Simulation summary

With rev-vdW-DF2, we obtain for AuCuAl₂Se₄ (space group I4̄) (shear strain of +1.12% between the [100] and [001] directions) a strain-induced change in total energy of -0.032 meV atom⁻¹ and a shear stress τ of 0.146 GPa. Calculations on Mg₂C (space group Fm3̄m) ((001) plane strained biaxially by +1.5%) with r2SCAN yield a strain-induced change in total energy of 5.370 meV atom⁻¹ and an average in-plane stress (tensile positive) of 4.178 GPa. With rVV10, we obtain for Ge₃S₅Se (space group Cm) ((001) plane strained biaxially by +1%) a strain-induced change in total energy of 0.929 meV atom⁻¹ and an average in-plane stress (tensile positive) of 0.698 GPa. Calculations on ordered Sc₀.₅In₀.₂₅Al₀.₂₅N (space group P4mm) ((001) plane strained biaxially by +0.75%) with PET-OMat-S (machine-learned potential) yield a strain-induced change in total energy of 1.225 meV atom⁻¹ and an average in-plane stress (tensile positive) of 2.280 GPa. Calculations on In₂S₃ (space group R3̄c) ((101̄0) plane strained biaxially by +1%) with WC yield a strain-induced change in total energy of 1.638 meV atom⁻¹ and an average in-plane stress (tensile positive) of 1.049 GPa. With PET-MAD-S 1.6 (machine-learned potential), we obtain for zinc blende MgSe (+2.25% biaxial strain parallel to (111), zero out-of-plane strain) a strain-induced change in total energy of 9.178 meV atom⁻¹ and an average in-plane stress (tensile positive) of 2.360 GPa. Calculations on Be2HgZnSe4 (space group Cm) (+3.6% shear strain between [100] and [010]) with PBEsol yield a strain-induced change in total energy of 2.132 meV atom⁻¹ and a shear stress τ of 0.905 GPa. Calculations on Al₂GeSe (space group I4̄2d) ((001) plane strained biaxially by +1%) with LDA yield a strain-induced change in total energy of 1.274 meV atom⁻¹ and an average in-plane stress (tensile positive) of 0.903 GPa. Calculations on KMgCuS2 (space group P2/c) (+3% shear strain between [001] and [010]) with SevenNet-0 (machine-learned potential) yield a strain-induced change in total energy of 0.452 meV atom⁻¹ and a shear stress τ of 0.188 GPa. Calculations on CdGaAlSSe₃ (space group P1) ((001) plane strained biaxially by +2%) with r2SCAN yield a strain-induced change in total energy of 2.579 meV atom⁻¹ and an average in-plane stress (tensile positive) of 0.803 GPa. Calculations on Ta₃In (space group P4/mmm) (+2.4% uniaxial deformation along [001]) with PET-OMAD-S (machine-learned potential) yield a strain-induced change in total energy of 4.317 meV atom⁻¹ and a uniaxial stress (tension positive) of 2.981 GPa. With BEEF-vdW, we obtain for TaPt (space group Cmcm) ((010) plane strained biaxially by -3%) (remark: doubtful) a strain-induced change in total energy of 32.44 meV atom⁻¹. Calculations on Tl₂PdHgCl₆ (space group C2/m) (shear strain of +1.5% between the [001] and [010] directions) with LDA yield a strain-induced change in total energy of 0.198 meV atom⁻¹ and a shear stress τ of 0.174 GPa. Calculations on ZnTe (space group F-43m) (+2.25% shear strain between [110] and [001]) with r2SCAN yield a strain-induced change in total energy of 1.554 meV atom⁻¹ and a shear stress τ of 0.760 GPa. With PBEsol, we obtain for In6P4SbAs (space group Cm) (+3% biaxial strain in the (010) plane, other dimensions held) a strain-induced change in total energy of 20.04 meV atom⁻¹ and an average in-plane stress (tensile positive) of 3.636 GPa. With CHGNet 0.3.0 (machine-learned potential), we obtain for Pt4AgTiCu4 (space group Pmmm) (-3% biaxial strain in the (100) plane) a strain-induced change in total energy of 12.49 meV atom⁻¹ and an average in-plane stress (tensile positive) of -4.406 GPa. Calculations on PbO₂ (space group C2/m) (+3% uniaxial deformation along [010]) with HSE06 yield a strain-induced change in total energy of 6.652 meV atom⁻¹ and a uniaxial stress (tension positive) of 4.644 GPa. Calculations on AuBiS₂ (space group R3̄m) ((0001) plane strained biaxially by -1.5%) with N12 yield a strain-induced change in total energy of 2.307 meV atom⁻¹ and an average in-plane stress (tensile positive) of -0.741 GPa. With PBEsol, we obtain for wurtzite MgTe (-3% axial strain along [112̄0] at fixed cross-section) a strain-induced change in total energy of 5.044 meV atom⁻¹ and a uniaxial stress (tension positive) of -1.641 GPa. Calculations on ZrSe₅ (space group Cmcm) (-0.8% uniaxial deformation along [001]) with optPBE-vdW yield a strain-induced change in total energy of 0.384 meV atom⁻¹ and a uniaxial stress (tension positive) of -0.534 GPa. Calculations on Ag₂AlBS₄ (space group I4̄) ((001) plane strained biaxially by -1.5%) with PBEsol yield a strain-induced change in total energy of 2.284 meV atom⁻¹ and an average in-plane stress (tensile positive) of -1.371 GPa. With PET-OMat-S+D3(BJ) (machine-learned potential), we obtain for chalcopyrite ZnSnP₂ ((001) plane strained biaxially by +2%) a strain-induced change in total energy of 5.475 meV atom⁻¹ and an average in-plane stress (tensile positive) of 1.925 GPa. With PBEsol, we obtain for Fr2NaGaCl5F (space group I4mm) (+1.8% shear strain between [110] and [001]) a strain-induced change in total energy of 0.405 meV atom⁻¹ and a shear stress τ of 0.295 GPa. With SevenNet-l3i5 (machine-learned potential), we obtain for L12 Fe₃Ge ((001) plane strained biaxially by +1.6%) a strain-induced change in total energy of 1.900 meV atom⁻¹ and an average in-plane stress (tensile positive) of 1.376 GPa.